Computed values

| formula | space group | system | theory | remark | result |
|---|---|---|---|---|---|
| MgOs3B4 | Cmcm | r2SCAN structure, axes a < c < b | r2SCAN | - | Sharvin conductance per unit area through the (111) plane 0.447 ×10¹⁵ S/m² |
| α-cristobalite SiO2(101) with 4.9 single silanols per nm² | - | C atom (in C2H5Cl3Ta; bonded to 2 H, C and Ta) of the adsorbed product of the step O-TaCl4* + BEt3 → O-TaEtCl3* + BEt2Cl (earlier: TaCl5 binds at O-H and loses Cl as HCl), coverage 0.61 per nm² | r2SCAN ΔSCF on r2SCAN+rVV10 geometries | not checked against measurements; the product may have lower forms | core-level C 1s binding-energy shift (relative to C bonded to 3 H and C in gaseous BEt3) -0.60 eV; initial-state part of the C 1s shift (relative to C bonded to 3 H and C in gaseous BEt3) 0.90 eV; final-state (screening) part of the C 1s shift (relative to C bonded to 3 H and C in gaseous BEt3) -1.50 eV |
| Ru(CO)₂(PH₃)⁻ + CO channel of dissociative attachment to Ru(CO)₃(PH₃) in the gas phase | - | - | ωB97M-V//ωB97X-D3(BJ) | not checked against measurements | thermodynamic threshold energy at 0 K 0.58 eV |
| hydrogenated amorphous carbon (a-C:H) with 36% H (modelled as C96H54) | - | one Xe atom, at one cell's bottleneck, in a ring of 21 C atoms, centred 1.62 Å from the nearest atom of the undisturbed glass, closest contact Xe to H 2.14 Å, at the transition state | r2SCAN+rVV10 | the glass is a bond-switching model | rigid-host harmonic ω_max of the guest 200 1/cm; rigid-host harmonic frequency ω of guest mode 2 (in descending order of frequency) 110 1/cm |
| splitting of surface-bound C₂H₂ into surface-bound CHC and H on the Al/Ni-terminated (110) face of NiAl already carrying 12.8 adsorbed aluminum atoms per square nanometer | - | 0.94 nm² cell | RPBE//rev-vdW-DF2 | an adsorbed state may be short-lived; the barrier may be too high, as the path starts above the reactants' lowest state | reverse Ea relative to isolated adsorbed products 0.61 eV |
| amorphous Ta₂O₅ with 4.7×10¹⁴ OH/cm² | - | reaction O-H* + Mo(NtBu)2(NMe2)2 → O-Mo(NtBu)(NHtBu)(NMe2)2* (Mo(NtBu)2(NMe2)2 = bis(tert-butylimido)bis(dimethylamido)molybdenum), 1.27 nm² cell, gas at 10 Pa | transition-state theory on r2SCAN+rVV10 | this method missed its lab check on sticking probabilities; a lower, reacted state exists; crowded by its periodic images; one patch of a glass that a learned potential made; the slab has a lower form; with estimated vibrations | log10(A / s⁻¹) for the reaction from the adsorbed state at 250 °C 13.1; log10 of the first-order rate constant for reaction of the adsorbed species, in s⁻¹, at 250 °C 7.1 |
| initially bare Al(100), after adsorbing 0.8 O per nm² | - | reaction H2O(g) → O(surface) + H2(g), 1.27 nm² cell | RPBE//r2SCAN+rVV10 | r2SCAN+rVV10 missed its lab check; a rebuilt layer, which a real surface needn't reach | mean energy of reaction for building up this coverage from zero -1.33 eV |
| GaN | - | interstitial Ir, net spin 1 μB at charge +2 and 0 μB at charge +1 | HISS | one charge is never the lowest (negative U); such barriers missed their lab check, and real ones can be far lower | Eb,n (classical, CC diagram, q = +2 before capture) 1.47 eV; Marcus electron-capture barrier, q = +2 1.68 eV; classical hole capture barrier at charge +1 from the configuration coordinate diagram 0.22 eV; hole capture barrier from Marcus theory (initial charge state +1) 0.15 eV |
| electron-induced heterolytic cleavage of gas-phase Ni(OH) into the Ni cation and the OH anion | - | - | ωB97M-V//ωB97X-D3(BJ) | not checked against measurements; the double hybrid and the other functionals disagree | thermodynamic threshold energy at 0 K 9.24 eV |
| CCHC(CHC)CHC/Co(0001) adsorption system | - | - | rev-vdW-DF2 | - | Bader charge on the adsorbate (net) -1.63 e; work function shift on adsorption at 1 adsorbate per 0.85 nm² -0.54 eV; maximum harmonic vibrational wavenumber of the adsorbate 3037 1/cm |
| bilayer of H-WSTe (S-W-Te from the bottom) on MoSe2 in AbA BcB stacking | - | sites lettered from the bottom, anions in capitals, strained to a common lattice | HSE06-D3(BJ) on r2SCAN+rVV10 geometries | not checked against measurements | electrostatic potential step Δφ across the slab (vacuum above minus below) 1431.6 mV |
| OH- and NH-terminated β-Si₃N₄(0001) (6.0 OH/nm², 6.0 NH/nm²) | - | reaction N-H* + Ru(EtCp)(NC4H4) → N-Ru(EtCp)* + pyrrole (Ru(EtCp)(NC4H4) = (ethylcyclopentadienyl)(pyrrolyl)ruthenium), 1.50 nm² cell | ωB97M-V//r2SCAN+rVV10 | r2SCAN+rVV10 missed its lab check on barriers; a higher saddle may lie on the way; other bonds change too; the saddle may be that of another motion; the slab has a lower form | activation barrier from the adsorbed state 1.56 eV; energy of the transition state with respect to the separated reactants 0.49 eV |
| Mn(CO)₅Cl(s) | - | molecular crystal, space group Pnma, 4 formula units per primitive cell | rev-vdW-DF2 | this method missed its lab check on differences between like compounds; melting and decomposition are ignored; this method overstates metal-organics' vapor pressures, on average over tenfold; this functional's sublimation energies depend on the pseudopotentials | log10 vapour pressure (Pa) at -25 °C -0.6; log10 vapour pressure (Pa) at 25 °C 2.1; log10 vapour pressure (Pa) at 75 °C 4.0; solid–vapour equilibrium temperature at 1 Torr 299 K |
| cyclo[C(CH2CH3)(O)CHCHCHCHCH] adsorbed on Mo(110) | - | - | rev-vdW-DF2 | this method missed its lab check | formation energy E_f with respect to gaseous CH₄, H₂O and H₂ 4.84 eV |
| amorphous InGaZnO4 (cooled at 3 K/ps) | - | In atom (bonded to 5 O at 1.98 to 2.32 Å), defect-free, quenched sample 3 | LAK on r2SCAN geometries | such values missed their lab check, which had only other elements; a learned potential made the glass | nuclear quadrupole interaction constant C_Q(¹¹⁵In) -269 MHz |
| SiClCH₃* dissociation into CH₃* + SiCl* on the silicon-terminated (210) surface of TiSi (b < c < a setting) | - | - | optB88-vdW//rev-vdW-DF2 | not checked against measurements | ΔEr (each adsorbed species calculated separately) 0.72 eV |
| cubic Y2O3 | Ia-3 | C on Y's site, on the 24d site with 6 O neighbours at a mean 2.28 Å | HSE06 | - | shortest C–O separation, defect charge -3 1.49 Å; magnitude of the C displacement from its lattice site for defect charge -3 2.26 Å |
| AlMe2Cl adsorbed on bare Pt(111) | - | coverage 0.94 per nm², intact | r2SCAN+rVV10 | partly dissociated, with a bond stretched by over 18% | surface distortion energy 0.47 eV; adsorbate distortion energy 4.59 eV; E_int between the deformed adsorbate and surface -7.78 eV; nonlocal correlation contribution to the adsorption energy (dispersion) -0.57 eV |
| amorphous TiO₂ with 4.1×10¹⁴ OH/cm² | - | reaction [C2H3O2]* + Ru(tmm)(CO)3 → [C2H3O2]Ru(tmm)(CO)2* + CO (Ru(tmm)(CO)3 = tricarbonyl(trimethylenemethane)ruthenium) at a full inhibitor layer of acetic acid (bound by AcOH + OH* → C2H3O2* + H2O; 4.1 per nm²), less one molecule per cell,, 1.46 nm² cell | HSE06-D3(BJ)//r2SCAN+rVV10 | not checked against measurements; an unconfirmed saddle; one patch of a glass that a learned potential made | energy of the transition state with respect to the separated reactants 1.16 eV; activation barrier from the adsorbed state 2.09 eV |
| amorphous phase of In-Ga-Zn-O with 1:2:1 cation stoichiometry | - | O atom (bonded to 3 In; 3.07 Å from the defect) at an O vacancy holding one H (charge +1; as H on metal; the missing O was bonded to 1 In and 2 Ga; nearest metals Ga at 1.9 Å, In at 2.0 Å, Ga at 2.9 Å, In at 3.1 Å and Zn at 3.3 Å) | LAK on r2SCAN geometries | such values missed their lab check; a learned potential made the glass; includes a lasting rearrangement of the glass | C_Q(¹⁷O) 5.39 MHz |
| oxidative addition reaction [Rh(acac)] + NH₃ → [RhH(acac)(NH₂)] in the gas phase | - | acac: acetylacetonate | ωB97M-V//ωB97X-D3(BJ) | this method missed its lab check on activation energies; a ground state's spin is unsure | 298 K activation enthalpy for the singlet channel measured from the separated-reactant asymptote 3.0 kJ mol⁻¹ |
| Cl atom loss from gaseous SiCl₂ to form SiCl | - | - | CCSD(T)//ωB97X-D3(BJ) | not checked against measurements | bond dissociation energy at 0 K 4.41 eV |
| reaction Ru(EtCp)(dmpd)* → Ru(dmpd)* + (EtCp)* on Ru(0001) precovered with 3.8 NH per nm² | - | 1.59 nm² cell, dmpd: 2,4-dimethylpentadienyl | harmonic transition-state theory on rev-vdW-DF2 | this method missed its lab check on clean surfaces' barriers; any barrier to entering the layer is left out; the saddle is mainly another motion than the bond's breaking; may be too fast, as any rise to the separated fragments isn't counted | decadic logarithm of the reactive sticking coefficient at 300 °C in the absence of blocking by the layer -6.2 |
| reaction Al(CH3)* + H* → Al* + CH4* on Al-terminated γ-TiAl(110) | - | - | r2SCAN+rVV10//rev-vdW-DF2 | the same calculation in rev-vdW-DF2 missed its lab check; the slab's lower magnetic state isn't used | barrier height from the separately adsorbed reactants 2.38 eV |